BaPb2Sn3O9 [P4/mmm] was studied in HSE06@PBE, where its theoretical band gap equals 2.42 eV.
Within PET-OMat-S (machine-learned potential), NbZrTiN3 [P3m1] is found to have a bulk modulus B0 of 265 GPa.
Within PBEsol, trigonal ordered HgS0.25Se0.5Te0.25 [No. 156] (remark: without LO-TO splitting) is found to have a top zone-centre optical mode of 248 cm^-1.
Within SevenNet-0 (machine-learned potential), tetragonal ordered Hf0.25Ti0.75S2 [No. 115] is found to have a formation energy from the elements of -1.12 eV atom⁻¹.
orthorhombic ZrWGe [No. 46] was studied in MS2 (remark: doubtful: it includes the strain energy of another functional's geometry), where its formation energy from the elements equals -0.24 eV atom⁻¹.
hexagonal silver phosphide [No. 194] was studied in SevenNet-l3i5 (machine-learned potential), where its wavenumber of the lowest-lying optical phonon at the Brillouin zone centre (negative if imaginary) equals -93.97 cm^-1.
CsCl-type TiRu (at p = 3 GPa) was studied in PET-OMat-S (machine-learned potential) (remark: without LO-TO splitting), where its top zone-centre optical mode equals 222 cm^-1.
Within MS2, orthorhombic WTiO4 [No. 65] is found to have a theoretical band gap of 0.00 eV.